Simulation summary

Task: estimate the r2SCAN+rVV10//rev-vdW-DF2 result for the splitting of adsorbed O$_2$ into 2 oxygen adatoms on the (111) surface of iridium precovered with 1.9 ethylcyclopentadienyl ligands per square nanometer (slab cell with a surface area of 1.61 nm²) (remark: the same calculation in rev-vdW-DF2 missed its lab check on clean surfaces' barriers).
Answer: E$_{TS}$ − E$_{IS}$, with the adsorbed reactant as initial state 0.20 eV and E$_a$,rev (from separately adsorbed products) 2.75 eV

Task: estimate the HSE06 at r2SCAN's lattice result for C on O's site next to Sc on Hf's site in monoclinic HfO2 [P21/c] (charge +2, at a 3-fold site of O, C1 symmetry, local vibrational mode: the 2nd highest of 2, mainly a stretch of O-C) (remark: its lab check passed, but had no case like this; may lie within the host's longitudinal optical band).
Answer: harmonic vibrational frequency 933 cm^-1

Task: estimate the PBEsol on r2SCAN geometries result for Te substituting for Si at the (111) coherent twin boundary in SiC (silicon carbide) [F$\bar{4}$3m] (rotational twin, defect charge q = 0) (remark: not checked against measurements; the reference site may not be converged; the charge may not stay on the guest; a lower structure may be missing).
Answer: E$_{seg}$ at the site nearest the fault plane, negative for binding 0.544 eV and ΔE$_{seg}$ (most favorable site near the fault, negative = segregation favored) 0.387 eV

Q: What does r2SCAN+rVV10//rev-vdW-DF2 give for the surface reaction CoH(PF$_3$)$_2$_ads → CoH(PF$_3$)_ads + PF$_3$_ads at the Al/Co-terminated (110) surface of CoAl (remark: this method puts whole depositions too far uphill; a ligand is bound by another atom than usual; the energy of spin polarization is rev-vdW-DF2's; the program warned about an electronic state; the slab's lower magnetic state isn't used)?
A: The reaction energy E$_{rxn}$, non-interacting separate adsorbates is -0.73 eV.

Q: What does HSE06-D3(BJ)//r2SCAN+rVV10 give for the reaction Ru(tmm)(CO)3 → Ru(tmm)(CO)2* + CO (Ru(tmm)(CO)3 = tricarbonyl(trimethylenemethane)ruthenium) on alpha-cristobalite SiO$_2$(101) with a surface Cl concentration of 4.9 atoms nm⁻² (in-plane cell area 1.63 nm²) (remark: not checked against measurements)?
A: The energy change of reaction from isolated reactants to adsorbed products is 1.07 eV, the ΔE$_{rxn}$ (separated reactants → separated products) is 1.24 eV and the product desorption energy is 0.16 eV.

Task: estimate the HSE06 ΔSCF on r2SCAN geometries result for a Ga atom (with a share of the trapped electrons; neighbours O at 1.87, 1.88 and 1.89 Å; nearest metal Ga at 2.55 Å; 1.83 Å from the defect) at an O vacancy (charge 0; the missing O was bonded to 2 Ga and 1 Zn; nearest metals Ga at 1.5 Å, Ga at 1.8 Å, Ga at 3.2 Å, Zn at 3.3 Å and Zn at 3.4 Å) in amorphous phase of In-Ga-Zn-O with 1:1:2 cation stoichiometry (remark: not checked against measurements; a learned potential made the glass; includes a lasting rearrangement of the glass).
Answer: Ga 2p core-level shift (CLS) from the mean Ga binding energy in the pristine film -0.64 eV

Q: What does LAK on r2SCAN geometries give for Si (Fd-3m) doped with 1.85 at.% substitutional N (9.2×10²⁰ cm⁻³) (ordered doping, neutral 3m-symmetry centers, lattice parameters constrained to undoped r2SCAN values, excluding spin-orbit coupling) (remark: not checked against measurements; another form is close in energy, and other methods may prefer it)?
A: The doping-induced valence band edge shift (aligned at the host cores) is -0.022 eV, the valence-band-edge spectral weight after doping is 89 %, the N character of the VBM is 2.0 %, the VBM exchange splitting ΔE$_{ex}$ (minority − majority) is -0.001 eV, the conduction-band shift ΔE$_c$ relative to the undoped crystal, aligned at the host cores is -0.008 eV and the remaining spectral weight at the bottom of the conduction band is 64 %.

Task: estimate the RPBE ΔSCF on r2SCAN+rVV10 geometries result for a surface Ni atom (bonded to H and 4 Si, and to B of the adsorbate; 0.3 Å above the adsorbate-free surface's top heavy atom; one of 2 alike) beside intact adsorbed B2H6 on bare NiSi(010), in the setting Pnma, whose b is the shortest axis (coverage 0.89 per nm²) (remark: its lab check passed, but had no case like this; the thin slab distorts; the surface is metastable, as it has a lower form; its calibration, in a metal, may not carry over; at best metastable, as a reacted form is lower; a bond of the surface opens).
Answer: Fermi-referenced Ni 2p3/2 XPS binding energy calibrated to a single measured peak 852.96 eV